DFT results

Cu1 In1 Mg1 Ti1, (110) film, about 11 Å thick, with tin in place of the outermost indium by HSEsol → electronic density of states near the Fermi level (within about 0.2 eV) 0.365 states/eV per atom, spin polarization near E$_F$ -14.61 %, largest on-site spin moment 1.135 μB
Ag1 Au2 Cu1 Sn2(010) (Cmme), 13.3 Å thin film by r2SCAN+D3(BJ)+SOC → electronic density of states near the Fermi level (within about 0.2 eV) 0.382 states/eV per atom
CrMnIrSi, (110) film, about 8 Å thick, with Nb for the outermost Cr by r2SCAN (remark: doubtful) → electronic density of states near the Fermi level (within about 0.2 eV) 0.379 states/eV per atom, spin polarization near E$_F$ 13.34 %, largest on-site spin moment 3.529 μB
VRu3Ge2 (P4/mmm) by r2SCAN → electronic density of states near the Fermi level (within about 0.2 eV) 0.350 states/eV per atom, spin polarization near E$_F$ 63.16 %, largest on-site spin moment 1.091 μB